First-principles data

amorphous oxide with a metal composition of In:Ga:Zn = 1:1:4, In atom (bonded to 5 O; 3.14 Å from the defect) at an O vacancy holding one H (charge +1; as H on metal; the missing O was bonded to 1 In, 1 Ga and 1 Zn; nearest metals In at 1.8 Å, Zn at 2.5 Å, Ga at 2.6 Å, In at 3.2 Å and Zn at 3.4 Å)
functional: LAK on r2SCAN geometries
remark: such values missed their lab check, which had only other elements; a learned potential made the glass
¹¹⁵In nuclear quadrupole coupling constant (C_Q): 243 MHz

diamond cubic Si, substitutional O impurity, uncharged, O shifted off its lattice site, akin to an interstitial next to a vacancy, 1E20 defects per cm³
functional: HSE06 (partly with r2SCAN force constants) + T-matrix and Boltzmann transport
remark: the same calculation in r2SCAN missed its lab check; from a small supercell, whose images affect the defect strongly
κ<sub>lat</sub>(200 K): 70.8 W/(m·K)
κ<sub>lat</sub>(400 K): 43.8 W/(m·K)
κ<sub>lat</sub>(600 K): 33.4 W/(m·K)

FeB-type YNi, r²SCAN geometry, b < c < a setting
functional: LAK + Boltzmann transport with a constant mean free path
remark: the same calculation in r2SCAN missed its lab check; a component's sign depends on the scattering that is assumed; so anisotropic that a polycrystal's value can lie far from the mean
295 K ordinary Hall coeff. (low field, B along a, − for electrons, + for holes): -0.326 ×10⁻¹⁰ m³/C
ordinary low-field Hall coefficient R<sub>H</sub> for B ∥ b at 295 K (negative for electrons): -0.825 ×10⁻¹⁰ m³/C
low-field ordinary Hall coefficient R<sub>H</sub> at 295 K for B ∥ c: 1.55 ×10⁻¹⁰ m³/C
directional mean of the ordinary Hall coefficient for ω<sub>cτ</sub> ≪ 1 at 295 K (R<sub>H</sub> < 0 for electrons): 0.135 ×10⁻¹⁰ m³/C

corundum (Al<sub>2</sub>O<sub>3</sub>), Au in an interstitial position, total magnetic moment 0 μB for q = +1 and 1 μB for q = 0, metastable configuration at q = 0
functional: HISS
remark: one charge is never the lowest (negative U); it has rearranged away from the named sites
mass-weighted atomic displacement between the relaxed +1 and 0 charge states: 4.48 amu^½ Å
maximum atomic displacement between charge states +1 and 0: 0.46 angstrom

beta-Si<sub>3</sub>N<sub>4</sub> (space group No. 176), Si–O defect pair (Si<sub>N</sub>–O<sub>i</sub>), charge 0, spin 1/2, on the N site with 3 Si at a mean 1.74 Å, about C1 symmetry, nucleus: Si with 1 N at 2.07 Å and 1 Si at 2.27 Å, part of the defect and with the most spin
functional: hybrid DFT (HSE06)
remark: this charge is never the stable one; the isotropic part lacks core polarization
²⁹Si principal hyperfine coupling constant (smallest in magnitude): 99.5 MHz
²⁹Si hyperfine parameter A<sub>2</sub> (principal values ordered by magnitude): 110 MHz
largest-magnitude principal value of the ²⁹Si hyperfine tensor: -152 MHz

gaseous LuF2, name: lutetium difluoride
functional: ωB97M-V//ωB97X-D3(BJ)
remark: not checked against measurements
IE_v: 7.02 eV
adiabatic ionization energy (AIE): 6.94 eV
E(neutral) − E(anion) with both at the neutral equilibrium geometry: 1.40 eV
electron affinity (adiabatic): 1.46 eV
anion VDE: 1.50 eV

Li and In co-doped wurtzite ZnO (25% and 25% of cation sites, respectively), zero stress, single Zn<sub>24</sub>Li<sub>12</sub>In<sub>12</sub>O<sub>48</sub> SQS, monodomain state
functional: r2SCAN+rVV10
remark: this method missed its lab check
33 component of the piezoelectric strain tensor d: 57.6 pm/V
31 component of the piezoelectric strain tensor d: -23.0 pm/V
15 component of the piezoelectric strain tensor d: -15.0 pm/V
d<sub>33,f</sub> with in-plane substrate clamping, along c: 19.84 pm/V

gas-phase PF<sub>3</sub>⁺ formation via e⁻ + IrH(PF<sub>3</sub>) → IrH + PF<sub>3</sub>⁺ + 2e⁻
functional: ωB97M-V//ωB97X-D3(BJ)
remark: not checked against measurements; unsure, as CCSD(T) disagrees; includes a large, rough spin-orbit shift
thermochemical threshold E<sub>th</sub>(0 K): 13.43 eV

Hf<sub>0.5</sub>Zr<sub>0.5</sub>O<sub>2</sub>:Ga (Pca2₁, 6.25% cation-site substitution, 1.56% of O sites vacant for charge balance), (001) film with ε<sub>xx</sub> = ε<sub>yy</sub> = -2% in the film plane, one Hf<sub>15</sub>Zr<sub>15</sub>Ga<sub>2</sub>O<sub>63</sub> SQS supercell, homogeneous reversal via space group Pbcm, O atoms traversing the cation planes
functional: DFT (LDA)
remark: the same calculation in r2SCAN+rVV10 missed its lab check; real films switch at far lower fields
intrinsic coercive field from the maximum slope of the switching path, forward: 15.6 MV/cm
ideal coercive field from the steepest point of the switching energy profile, backward: 14.9 MV/cm

gaseous TeO2(OH)2, name: dihydroxodioxotellurium
functional: B2GP-PLYP-D3(BJ)//ωB97X-D3(BJ)
remark: not checked against measurements
IE_v: 11.82 eV
adiabatic ionization energy (AIE): 11.04 eV
E(neutral) − E(anion) with both at the neutral equilibrium geometry: 1.13 eV
electron affinity (adiabatic): 2.31 eV
anion VDE: 3.66 eV

antiparallel bilayer of GaSe-type AlTe on InSe in AbbA BaaB stacking, stacking listed bottom to top, anions in uppercase, layers strained to a common in-plane lattice constant
functional: rev-vdW-DF2
remark: not checked against measurements
E<sub>VBM</sub> − E<sub>vac</sub> (top side): -5.418 eV
conduction band edge E<sub>c</sub> relative to the vacuum level on the upper side: -4.439 eV

vacuum-separated Hf<sub>0.5</sub>Zr<sub>0.5</sub>O<sub>2</sub> (100) slab containing 6 cation planes and constructed from the non-centrosymmetric orthorhombic structure (space group Pca2_1), P ∥ c, alternating Hf/Zr planes, 4 H<sub>2</sub>O(ads)/26 Å² on each face
functional: one-shot HSE06 on r2SCAN+rVV10 orbitals and geometries
remark: the same calculation in r2SCAN+rVV10 missed its lab check
surface energy σ (mean of both faces, relative to the crystal and free H2O at 0 K): -0.7 J/m²
average adsorption energy E<sub>ads</sub> per H<sub>2</sub>O molecule, referenced to the clean slab (negative if favourable): -0.857 eV

PdAl (space group No. 198), randomly distributed Pd vacancies, 6.2 defects per 100 lattice sites, i.e. 12% of the Pd sublattice, static lattice, directionally averaged
functional: PBEsol + Kubo-Greenwood
remark: not checked against measurements
residual (zero-temperature) resistivity: 48.3 μΩ cm
residual electrical resistivity normalized by defect concentration: 7.7 μΩ cm per % of sites

polar orthorhombic (Pca21) HfO2 with Sr on 3.12% of the cation sites and compensating vacancies on 1.56% of the O sites, clamped to the polar phase's (111) plane at -3% biaxial strain, in its own lowest orientation, one quasi-random Hf31SrO63 cell
functional: DFT (PBEsol)
remark: not checked against measurements
shortest pseudocubic lattice parameter: 4.984 angstrom
middle pseudocubic lattice parameter: 5.007 angstrom
longest pseudocubic axis: 5.174 angstrom

melt-quenched amorphous InGaZnO<sub>4</sub> (quench rate 270 K/ps), O atom (bonded to 2 In and 2 Zn; 3.64 Å from the defect) at an O vacancy holding one H (charge -1; as H on metal; the missing O was bonded to 1 In, 1 Ga and 2 Zn; nearest metals Ga at 1.9 Å, In at 2.2 Å, Zn at 2.2 Å, Zn at 2.7 Å and Zn at 3.6 Å)
functional: DFT (r2SCAN)
remark: not checked against measurements; a learned potential made the glass; it may ionize in a larger cell; metals trap two of the electrons, and in HSE06 such forms are almost never as stable as charge +1; without the cell's charged background, about 0.2 eV higher per unit of positive charge; with the core hole its sign may differ
ΔE<sub>B</sub>(O 1s, initial state) with respect to the pristine-film O average: -0.23 eV
initial-state ΔBE(O 1s) vs. the same atom without the defect: -0.20 eV

amorphous oxide with a metal composition of In:Ga:Zn = 2:2:1, Zn atom (bonded to 4 O at 1.91 to 2.07 Å), defect-free quenched configuration #8
functional: LAK on r2SCAN geometries
remark: such values missed their lab check; a learned potential made the glass
⁶⁷Zn NQCC (C_Q): 20.0 MHz

baddeleyite-type HfO<sub>2</sub>, O-vacancy-assisted migration of O-site S, path: the lowest for long-range travel within one plane, charge 0
functional: hybrid DFT (HSE06)
remark: not checked against measurements
migration energy: 3.11 eV

scission of surface-bound W(C<sub>2</sub>H<sub>5</sub>)F<sub>4</sub> into surface-bound WF<sub>4</sub> and C<sub>2</sub>H<sub>5</sub> on W(110)
functional: harmonic transition-state theory on rev-vdW-DF2
remark: this method missed its lab check on barriers
log10 k<sub>fwd</sub> (s⁻¹) at 200 °C: 10.0
log10 k<sub>fwd</sub> (s⁻¹) at 300 °C: 10.4
log10 k<sub>fwd</sub> (s⁻¹) at 400 °C: 10.7
log₁₀(k_−1/s⁻¹), reverse step, per site with θ = 1 for each reacting adsorbate, T = 300 °C: 3.7

3C-SiC:As (F-43m, [As] = 1.8×10²¹ cm⁻³, 3.7% of Si sites), periodic charge-neutral doping, pristine r2SCAN lattice constants, SOC not included
functional: HSE06 on r2SCAN geometries
remark: this method missed its lab check
calculated shift in bandgap energy from the undoped to the doped crystal (host-like band edges): -0.069 eV

gas-phase reaction InCl2(O2CH) → InHCl2 + CO2
functional: PBE0-D3(BJ)
remark: not checked against measurements
one-step enthalpic barrier at 298 K: 147.7 kJ/mol
activation entropy ΔS‡ at T = 298 K and p = 1 bar for a single step: 7 J/(mol K)

clean TiSi<sub>2</sub>(001) with the C54 structure, reaction [C6H6N]* + MoCl5 → Cl* + [C6H6N]MoCl4 at a full inhibitor layer of aniline (bound by aniline → C6H6N* + H*; 4.5 per nm²), 1.57 nm² supercell, gas pressure 10 Pa
functional: transition-state theory on rev-vdW-DF2//r2SCAN+rVV10
remark: not checked against measurements; from a constrained structure, not a true saddle; the adsorbed precursor is ionized, so this holds only at about one per cell; the slab has a lower form; with estimated vibrations
Arrhenius activation energy referenced to the adsorbed state at 400 °C: 2.11 eV
log10(k/s⁻¹) from the adsorbed state at 400 °C: -3.2

decomposition of surface-bound CCO to surface-bound C2 and oxygen adatom on Cu(111)
functional: r2SCAN+rVV10//rev-vdW-DF2
remark: the same calculation in rev-vdW-DF2 missed its lab check
transition-state energy relative to the adsorbed reactant: 3.01 eV

bcc molybdenum (110) junction containing 35.6 oxygen atoms per square nanometre at the interface, bottom-up layer sequence, 0° between close-packed rows
functional: r2SCAN + Landauer transport
remark: this method missed its lab check on sharp joins of pure metals; an idealized interface; a lower structure may exist
AR: 16.4 fΩ m²
mean reflection coefficient for electrons: 95.0 %
Landauer–Büttiker conductance per unit area: 0.05791 ×10¹⁵ S/m²

wurtzite GaN (space group P63mc), Co on Ga's site, in its lowest form at each charge
functional: hybrid DFT (HSE06)
remark: not checked against measurements
lowest of the three principal elastic dipole components, charge -1, Fermi level pinned to the VBM (positive = lattice dilation): 1.7 eV
elastic dipole tensor, middle principal component, q = -1, E<sub>F</sub> at VBM, positive if the defect expands the lattice: 1.7 eV
highest principal component of the elastic dipole tensor, P<sub>max</sub> (charge state -1, Fermi level at the valence band maximum, positive for expansion of the host): 3.9 eV